Simulation summary

At the PBEsol level, La2SiO5 (space group I41/amd) shows an effective mass of electrons of 0.68 m_e. According to GAM, ZrAs2O6F2 (space group P-3m1) has a mean electronic dielectric constant ε∞ of 2.968, a long-wavelength index of refraction (isotropic average) of 1.723 and a double refraction (ne − no) of -0.194. According to PET-OMat-S (machine-learned potential), ZnIn4N4S (space group R3m) has a c44 of 29.48 GPa, a Poisson's ratio (Hill) of 0.323, an aggregate compressional wave velocity VP of 5.216 km/s, a polycrystalline transverse sound velocity of 2.665 km/s and a θD from the mean sound velocity of 346.9 K. According to r2SCAN, LiBC4P4 (space group P-43m) has a mean atomic volume of 28.2 Å3/atom.